DFT results

U3Co2Si7 (Cmmm); r²SCAN; calculated density 8.69 g/cm^3; E_hull (compound itself excluded from the hull) -9 meV/atom; cohesive energy per atom 5.38 eV atom⁻¹; density of states at the Fermi level 0.52 per eV per atom
NbIr3 (Pm-3m); r²SCAN; calculated density 18.75 g/cm^3; E_hull (compound itself excluded from the hull) 9 meV/atom; cohesive energy per atom 7.63 eV atom⁻¹; density of states at the Fermi level 0.31 per eV per atom; vs experiment: density = 18.8 g/cm³ (L12)
Hf₃IrSb₃Zr₂ (P6₃/mcm, No. 193); GGA-PBE; calculated density 11.09 g/cm^3; E_hull (compound itself excluded from the hull) 60 meV/atom; cohesive energy per atom 5.86 eV atom⁻¹; density of states at the Fermi level 0.88 per eV per atom
Ca₂O₆SrTe (P2₁, No. 4); r²SCAN; calculated density 4.82 g/cm^3; E_hull (compound itself excluded from the hull) 11 meV/atom; cohesive energy per atom 5.14 eV atom⁻¹
CuSn (P-6m2); r²SCAN+rVV10; calculated density 7.60 g/cm^3; E_hull (compound itself excluded from the hull) 246 meV/atom; cohesive energy per atom 3.57 eV atom⁻¹; density of states at the Fermi level 0.42 per eV per atom
Cs₂HNiO₅P (P2₁/m, No. 11); r²SCAN; calculated density 4.24 g/cm^3; E_hull (compound itself excluded from the hull) 30 meV/atom; cohesive energy per atom 4.54 eV atom⁻¹
FeLiS₂ (R3, No. 146); r²SCAN; calculated density 2.19 g/cm^3; cohesive energy per atom 3.89 eV atom⁻¹
CsS₃Ta (Pna2₁, No. 33); r²SCAN+rVV10; calculated density 4.91 g/cm^3; cohesive energy per atom 5.04 eV atom⁻¹
S₂Cl₂ (sulfur monochloride) (Fdd2, No. 43); r²SCAN+rVV10; calculated density 1.96 g/cm^3; E_hull (compound itself excluded from the hull) 26 meV/atom; cohesive energy per atom 2.44 eV atom⁻¹
Cl₆CrMo (R3, No. 146); r²SCAN+rVV10; calculated density 3.23 g/cm^3; E_hull (compound itself excluded from the hull) 8 meV/atom; cohesive energy per atom 3.62 eV atom⁻¹
B₆C₃Ce₂Hf (P6/mmm, No. 191); r²SCAN; calculated density 7.07 g/cm^3; E_hull (compound itself excluded from the hull) 27 meV/atom; cohesive energy per atom 6.85 eV atom⁻¹; density of states at the Fermi level 0.40 per eV per atom
C₃Ca₂ (I4/mmm, No. 139); r²SCAN; calculated density 2.59 g/cm^3; cohesive energy per atom 5.60 eV atom⁻¹
As₄Cd₃Li₆ (R3m, No. 160); r²SCAN; calculated density 4.64 g/cm^3; cohesive energy per atom 2.51 eV atom⁻¹
CuSe₂Y (Pnma, No. 62); r²SCAN; calculated density 5.49 g/cm^3; E_hull (compound itself excluded from the hull) 13 meV/atom; cohesive energy per atom 4.69 eV atom⁻¹; vs experiment: CuSe2Y (trigonal, P-3): density = 5.57 g/cm³ (X-ray)
B₅C₃Nb₄Ta₃ (Imm2, No. 44); GGA-PBE; calculated density 10.06 g/cm^3; E_hull (compound itself excluded from the hull) 11 meV/atom; cohesive energy per atom 7.85 eV atom⁻¹; density of states at the Fermi level 0.22 per eV per atom
BeCl₄Eu (I4₁/a, No. 88); r²SCAN; calculated density 3.67 g/cm^3; E_hull (compound itself excluded from the hull) 27 meV/atom; cohesive energy per atom 4.04 eV atom⁻¹